Calculated properties

Calculations on the band of the Si-O stretch of OH bonded to Si (mixed with the motion of the slab's own bonds; bend of OH bonded to Si; the higher in wavenumber of 2 such; 2 modes per cell) at the reacting site before the step O-MoCl4* + SiH4 → O-MoHCl3* + SiH3Cl (earlier: MoCl5 binds at O-H and loses Cl as HCl) on α-cristobalite SiO2(101) surface with 4.9 single silanol groups per nm² (in-plane cell area of 1.6 nm²) with r2SCAN+rVV10 (remark: such values missed their lab check in r2SCAN+rVV10) yield a harmonic band position averaged over modes with intensities as weights of 968 cm-1.